* Mg3S2Se (space group P-3m1), (11-20) plane strained biaxially by +1%: HSE06@PBE calculated band gap 2.91 eV
* ZrNiSi2 (space group Pmn2_1): WC calculated band gap 0.00 eV
* Zn4SSeTe2 (space group P3m1): GW (G0W0 from PBEsol) calculated band gap 1.18 eV
* BaAl2HfO6 (space group P4/mmm): DFT-LDA calculated band gap 1.99 eV
* ScAlSb2 (space group P3m1): HSE06 hybrid DFT calculated band gap 1.62 eV
* ordered Hf0.25Zr0.75O2 (space group Amm2), uniaxial strain ε = -4.5% along [001]: TPSS calculated band gap 3.77 eV
* inverse Heusler Mn2CoAl: PBE0 (remark: doubtful: the step to a band edge, which was taken from another method's bands, may not hold here) calculated band gap 0.59 eV
* InTeI (space group P21/c): HSE06@PBE calculated band gap 1.67 eV
* B20 FeSi: GW (G0W0 from PBE) (remark: doubtful: the step to a band edge, which was taken from another method's bands, may not hold here) calculated band gap 0.16 eV [expt.: band gap = 0.06 eV (B20, approximate value)]
* Na2TaNbO6 (space group R3), (0001) plane strained biaxially by +2%: HSE06@PBE calculated band gap 6.12 eV
* Cs2PdI2F4 (space group C2/m): HSE06@PBE calculated band gap 1.34 eV
* Li2SrNb2O7 (space group Cmcm), -1.5% biaxial strain in the (001) plane: vdW-DF2 calculated band gap 1.77 eV
* Sc2In2GaN5 (space group R3m), +2% uniaxial strain along [0001]: GGA-PBEsol calculated band gap 0.81 eV
* Al2Ni (space group P-3m1): DFT-LDA calculated band gap 0.00 eV
* Li8PbO6 (space group R-3): HSE06 hybrid DFT calculated band gap 4.00 eV
* BaZnOSe (space group Pm), (001) plane strained biaxially by +3%: HSE03 calculated band gap 1.89 eV